First-principles data

Bi4PO4I in No. 12, (010) in-plane biaxial strain of -2% by SevenNet-l3i5 (machine-learned potential) → E_strain 4.522 meV per atom, average in-plane stress (tensile positive) -1.821 GPa
Mg3Al4 in No. 12, +2% biaxial strain parallel to (001), zero out-of-plane strain by DFT-LDA → avg. NN distance r_NN 2.927 Å, minimum first-shell coordination distance d_min of Al 2.910 Å, distance from aluminum to the furthest atom in its first coordination sphere 3.188 Å
stannite-type Cu2HgGeS4 by GGA-PBEsol → crystal density 5.625 g/cm3, avg. NN distance r_NN 2.300 Å, unit-cell parameter a 5.463 Å, cell parameter along the c axis 10.46 Å, mean bond length between the Ge site and its 4 nearest neighbours 2.261 Å; vs measured: density 5.5339 g/cm³ (tetragonal, low-temperature modification, X-ray density), a = 5.49, c = 10.55 Å (stannite, 300 K)
pyrite-type RuS2 in Pa-3, at 6 GPa by B3LYP → calculated minimum vertical band gap 2.639 eV; vs measured: RuS2 (Pa-3) at ambient pressure: smallest direct gap 1.85 eV
Cd3PSb in No. 25 by PET-MAD-S 1.6 (machine-learned potential) → average volume per atom 26.9 Å³ per atom
PtCu in No. 12, atomic ordering with C2/m symmetry by GGA-PBEsol → E_form -0.11 eV/atom
Al3Ga4As7 in No. 160 by PET-MAD-S 1.6 (machine-learned potential) → bulk modulus K 66 GPa
CoSe (cobalt(II) selenide) in No. 194 by BLYP → density of states within about 0.2 eV of the Fermi energy 1.126 states/eV per atom, Fermi-surface average of v_F 2.853 10⁵ m/s
Sr3NP in No. 221 by GGA-PBEsol → G_VRH 42.60 GPa, aggregate Young's modulus Y (VRH) 101.0 GPa, C11 128.7 GPa, C12 16.15 GPa, C44 35.31 GPa
CoAl in R-3m by PET-OMat-S (machine-learned potential) → average volume per atom 12.4 Å³ per atom
PbGeCO in P3m1 by SevenNet-0 (machine-learned potential) → average volume per atom 18.8 Å³ per atom
In3SbTe6 in No. 160 by vdW-DF-cx → E_form -0.24 eV/atom